PET-OMat-S (machine-learned potential) run on V11Mn (Immm) finished: compression modulus = 179 GPa
vdW-DF run on NiCu6Al7 (P2/m) (remark: doubtful: it includes the strain energy of another functional's geometry) finished: ΔHf = -0.2 eV per atom
PET-OMAD-S (machine-learned potential) run on Ba3SSe2 (Immm) finished: ΔHf = -2.1 eV per atom
HSE06 run on Ag2MoBr6 (R-3) (remark: doubtful: it includes the strain energy of another functional's geometry) finished: ΔHf = -0.6 eV per atom
SevenNet-0 (machine-learned potential) run on NaLi5Se6 (R32) finished: compression modulus = 23 GPa
mBEEF run on MnFe3Pd3Ni (Pmm2), (001) biaxial strain, ε = +2.4% (remark: doubtful: the average over energy may be far from the value at the Fermi level itself, and can even change the other way) finished: average DOS within approximately ±0.2 eV of the Fermi level = 0.616 states/eV per atom
HSE06 run on NbIr2 (C2/m) finished: average DOS within approximately ±0.2 eV of the Fermi level = 0.659 states/eV per atom
HSE06 run on BaSr3O3 (Imm2) finished: mean atomic volume = 28 Å³/atom
vdW-DF-cx run on Lu2NiZnO6 (C2/m) finished: mean atomic volume = 11 Å³/atom
r2SCAN run on Hf4NbN4 (I4/m), under 5 GPa pressure finished: relative change in volume ΔV/V0 = -1.840 %
LDA run on Zn3N2 (P63/mmc) finished: mean atomic volume = 11 Å³/atom
HSE06 run on NbAuIn (P63/mmc) finished: theoretical bandgap energy = 0.0 eV
PBEsol run on rock-salt scandium monophosphide finished: compression modulus = 104 GPa
HSE06 run on Lu2C2N4O (C2/c), (001) biaxial strain, ε = -1.5% finished: theoretical smallest direct gap = 5.141 eV, E_strained − E_unstrained = 4.178 meV/atom, mean biaxial stress (tension positive) = -3.737 GPa
EAM (force field) run on Ti2PtAl3 (Cmmm) (remark: doubtful: it relaxed to a cell whose proportions differ from the given one's by over 8%) finished: mean atomic volume = 16 Å³/atom
HSE06 run on In4N2AsSb (P-4m2), uniaxially strained by +0.5% along [100] finished: average DOS within approximately ±0.2 eV of the Fermi level = 0.154 states/eV per atom